DFT results

- a-InGaZnO4 obtained at a quenching rate of 3 K ps⁻¹, O atom (neighbours Ga at 1.77 Å (which has 3 O), Zn at 1.96 Å (4 O), In at 2.19 Å (5 O); 3.48 Å from the defect) at an O vacancy (charge +2; the missing O was bonded to 1 Ga and 2 Zn; nearest metals Zn at 2.2 Å, Ga at 2.7 Å, Zn at 2.8 Å, Zn at 3.0 Å and Ga at 3.5 Å): r2SCAN with half a core hole (remark: such values missed their lab check; a learned potential made the glass; includes a lasting rearrangement of the glass) ΔE_onset (O K-edge XAS, relative to the same atom without the defect) 0.04 eV, O K-edge XAS spectral centroid relative to that of the same atom in the absence of the defect -0.17 eV
- amorphous oxide of In and Ga in the atomic ratio 1:2, O atom (neighbours Ga at 1.80 Å (which has 4 O), Ga at 1.87 Å (5 O), In at 2.19 Å (6 O); 2.49 Å from the defect) at an O vacancy (charge +2; the missing O was bonded to 2 In and 2 Ga; nearest metals In at 2.1 Å, Ga at 2.4 Å, Ga at 2.5 Å, In at 2.5 Å and Ga at 3.6 Å): LAK with a full core hole on r2SCAN geometries (remark: such values missed their lab check; a learned potential made the glass) ΔE_onset (O K-edge XAS, relative to the same atom without the defect) -0.39 eV, O K-edge XAS spectral centroid relative to that of the same atom in the absence of the defect -0.37 eV
- a-InGaZnO (In:Ga:Zn = 4:1:1), O atom (of a hydroxyl; neighbours Ga at 2.05 Å (which has 6 O), In at 2.26 Å (5 O), In at 2.34 Å (6 O); H at 0.991 Å; 0.99 Å from the defect) at interstitial H (charge +1; as a hydroxyl; nearest metals Ga at 2.7 Å, In at 2.7 Å, In at 2.8 Å, In at 2.9 Å and In at 3.0 Å): LAK with a full core hole on r2SCAN geometries (remark: such values missed their lab check; a learned potential made the glass; includes a lasting rearrangement of the glass) ΔE_onset (O K-edge XAS, relative to the same atom without the defect) 2.01 eV, O K-edge XAS spectral centroid relative to that of the same atom in the absence of the defect 1.01 eV
- amorphous oxide of Ga and Zn in the atomic ratio 2:1, O atom (neighbours Ga at 1.88 Å (which has 4 O), Ga at 1.91 Å (4 O), Zn at 1.93 Å (3 O); 2.98 Å from the defect) at an O vacancy (charge +2; the missing O was bonded to 2 Ga and 1 Zn; nearest metals Zn at 2.6 Å, Zn at 3.0 Å, Ga at 3.1 Å, Ga at 3.2 Å and Ga at 3.6 Å): r2SCAN with half a core hole (remark: such values missed their lab check; a learned potential made the glass) ΔE_onset (O K-edge XAS, relative to the same atom without the defect) 0.32 eV, O K-edge XAS spectral centroid relative to that of the same atom in the absence of the defect -0.01 eV
- amorphous Ga-Zn oxide (Ga:Zn = 5:1), O atom (neighbours Ga at 1.91 Å (which has 4 O), Ga at 1.93 Å (4 O), Ga at 2.00 Å (4 O); 2.1 Å from the defect) at an O vacancy (charge +2; the missing O was bonded to 3 Ga; nearest metals Ga at 1.9 Å, Ga at 2.8 Å, Ga at 2.9 Å, Ga at 3.1 Å and Ga at 3.6 Å): r2SCAN with half a core hole (remark: such values missed their lab check; a learned potential made the glass; includes a lasting rearrangement of the glass) ΔE_onset (O K-edge XAS, relative to the same atom without the defect) 0.85 eV, O K-edge XAS spectral centroid relative to that of the same atom in the absence of the defect -0.13 eV
- amorphous oxide of In and Zn in the atomic ratio 2:1, O atom (neighbours In at 2.11 Å (which has 5 O), In at 2.16 Å (5 O), In at 2.19 Å (6 O), In at 2.31 Å (6 O); 2.42 Å from the defect) at an O vacancy (charge 0; the missing O was bonded to 4 In; nearest metals In at 2.0 Å, In at 2.0 Å, In at 2.5 Å, In at 2.6 Å and In at 3.3 Å): r2SCAN with half a core hole (remark: such values missed their lab check; a learned potential made the glass; it may ionize in a larger cell; includes a lasting rearrangement of the glass) ΔE_onset (O K-edge XAS, relative to the same atom without the defect) -0.35 eV, O K-edge XAS spectral centroid relative to that of the same atom in the absence of the defect -0.32 eV
- amorphous oxide of In and Ga in the atomic ratio 1:1, O atom (of those within 4 Å) whose 1s level changes most at an O vacancy (charge 0): LAK with a full core hole on r2SCAN geometries (remark: such values missed their lab check; a learned potential made the glass; some sites may ionize in a larger cell; some sites aren't minima in HSE06; some sites include a lasting rearrangement of the glass) ΔE_onset(O K-edge), defect minus pristine at the same atom, mean of 5 sites bonded to 3 Ga -0.23 eV, chemical shift of the O K-edge NEXAFS onset from the same atom's defect-free value, mean across the 11 sites with 2 In and 1 Ga in the first coordination shell -0.44 eV, chemical shift of the O K-edge NEXAFS onset from the same atom's defect-free value, mean across the 3 sites with 2 In and 2 Ga in the first coordination shell -0.56 eV, ΔE_onset(O K-edge), defect minus pristine at the same atom, mean of 3 sites bonded to 3 In -0.25 eV, chemical shift of the O K-edge NEXAFS onset from the same atom's defect-free value, mean across the 3 sites with 3 In and 1 Ga in the first coordination shell -0.30 eV, chemical shift of the O K-edge NEXAFS onset from the same atom's defect-free value, mean across the 5 sites with 1 In and 2 Ga in the first coordination shell -0.09 eV
- am-In2O3, O atom (of a hydroxyl; neighbours In at 2.11 Å (which has 6 O), In at 2.20 Å (6 O), In at 2.33 Å (6 O); H at 0.974 Å; 0.97 Å from the defect) at interstitial H (charge +1; as a hydroxyl; nearest metals In at 2.5 Å, In at 2.6 Å, In at 2.6 Å, In at 3.0 Å and In at 3.4 Å): LAK with a full core hole on r2SCAN geometries (remark: such values missed their lab check; a learned potential made the glass) ΔE_onset (O K-edge XAS, relative to the same atom without the defect) 2.64 eV, O K-edge XAS spectral centroid relative to that of the same atom in the absence of the defect 0.84 eV
- amorphous Ga-Zn oxide (Ga:Zn = 1:5), O atom (of a hydroxyl; neighbours Zn at 1.99 Å (which has 4 O), Zn at 2.00 Å (5 O), Zn at 2.07 Å (5 O); H at 1.008 Å; 1.01 Å from the defect) at interstitial H (charge +1; as a hydroxyl; nearest metals Zn at 2.4 Å, Zn at 2.5 Å, Zn at 2.5 Å, Zn at 2.6 Å and Zn at 2.8 Å): r2SCAN with a full core hole (remark: such values missed their lab check; a learned potential made the glass; includes a lasting rearrangement of the glass) ΔE_onset (O K-edge XAS, relative to the same atom without the defect) 1.75 eV, O K-edge XAS spectral centroid relative to that of the same atom in the absence of the defect 1.32 eV
- amorphous Ga2O3, O atom (of a hydroxyl; neighbours Ga at 1.85 Å (which has 4 O), Ga at 1.93 Å (5 O); H at 1.021 Å; 1.02 Å from the defect) at interstitial H (charge +1; as a hydroxyl; nearest metals Ga at 2.3 Å, Ga at 2.3 Å, Ga at 2.5 Å, Ga at 2.5 Å and Ga at 3.1 Å): r2SCAN with a full core hole (remark: such values missed their lab check; a learned potential made the glass) ΔE_onset (O K-edge XAS, relative to the same atom without the defect) 1.39 eV, O K-edge XAS spectral centroid relative to that of the same atom in the absence of the defect 1.17 eV
- amorphous oxide of In and Zn in the atomic ratio 1:2, O atom (neighbours Zn at 1.92 Å (which has 4 O), Zn at 1.94 Å (3 O), Zn at 2.05 Å (4 O), In at 2.14 Å (6 O); 2.52 Å from the defect) at an O vacancy (charge 0; the missing O was bonded to 2 In and 2 Zn; nearest metals Zn at 1.7 Å, In at 1.8 Å, In at 2.1 Å, Zn at 2.9 Å and Zn at 3.5 Å): r2SCAN with a full core hole (remark: such values missed their lab check; a learned potential made the glass; it may ionize in a larger cell) ΔE_onset (O K-edge XAS, relative to the same atom without the defect) -0.25 eV, O K-edge XAS spectral centroid relative to that of the same atom in the absence of the defect -0.23 eV
- a-InGaZnO (In:Ga:Zn = 2:1:1), O atom (of a hydroxyl; neighbours Ga at 1.87 Å (which has 4 O), In at 2.17 Å (6 O); H at 0.983 Å; 0.98 Å from the defect) at interstitial H (charge +1; as a hydroxyl; nearest metals Ga at 2.3 Å, In at 2.6 Å, In at 2.8 Å, Ga at 3.1 Å and In at 3.2 Å): r2SCAN with a full core hole (remark: such values missed their lab check; a learned potential made the glass; includes a lasting rearrangement of the glass) ΔE_onset (O K-edge XAS, relative to the same atom without the defect) 2.58 eV, O K-edge XAS spectral centroid relative to that of the same atom in the absence of the defect 0.99 eV
- a-InGaZnO (In:Ga:Zn = 10:1:1), O atom (neighbours In at 2.05 Å (which has 6 O), In at 2.10 Å (5 O), In at 2.10 Å (5 O); 2.07 Å from the defect) at an O vacancy (charge +2; the missing O was bonded to 3 In; nearest metals In at 1.8 Å, In at 2.4 Å, In at 2.5 Å, In at 3.2 Å and In at 3.3 Å): r2SCAN with a full core hole (remark: such values missed their lab check; a learned potential made the glass) ΔE_onset (O K-edge XAS, relative to the same atom without the defect) -0.31 eV, O K-edge XAS spectral centroid relative to that of the same atom in the absence of the defect 0.74 eV